| crystal | case | functional | remark | local s spin magnetization inside the PAW sphere [electrons] | atomic p spin population (PAW sphere) [electrons] | d-projected spin population within the atomic PAW sphere [electrons] |
|---|---|---|---|---|---|---|
| amorphous indium-gallium oxide (1:1 In:Ga) | In atom (neighbours O at 2.06, 2.11, 2.20, 2.23 and 2.43 Å; nearest metal Ga at 3.08 Å; 2.0 Å from the defect) at an O vacancy (charge +1; the missing O was bonded to 2 In and 1 Ga; nearest metals In at 1.9 Å, In at 2.0 Å, Ga at 2.3 Å, Ga at 3.6 Å and Ga at 3.6 Å) | r²SCAN | a learned potential made the glass; this form is never the stable one in HSE06 | 0.032 | 0.031 | 0.008 |
| amorphous InGaZnO4 generated with a cooling rate of 270 K/ps | In atom (neighbours O at 2.03, 2.03, 2.09 and 2.41 Å; nearest metal In at 2.83 Å; 3.02 Å from the defect) at an O vacancy holding one H (charge 0; as H on metal; the missing O was bonded to 1 In, 1 Ga and 1 Zn; nearest metals Zn at 1.4 Å, Ga at 2.0 Å, In at 3.0 Å, In at 3.2 Å and Ga at 3.3 Å) | r²SCAN | a learned potential made the glass; it may ionize in a larger cell; this form is never the stable one in HSE06 | 0.041 | 0.041 | 0.013 |